First-principles data

r²SCAN predicts that an O atom (bonded to 2 Ga and 1 Zn; 3.08 Å from the defect) at interstitial H (charge -1; as H on metal; nearest metals Ga at 1.6 Å, Ga at 2.4 Å, Ga at 2.7 Å, Ga at 2.8 Å and Zn at 3.4 Å) in amorphous In-Ga-Zn-O (In:Ga:Zn = 1:2:1) (remark: such values missed their lab check; a learned potential made the glass; usually not the lowest form at this charge) has a quadrupole coupling C_Q of ¹⁷O of 5.52 MHz and a field-gradient asymmetry η of 0.79.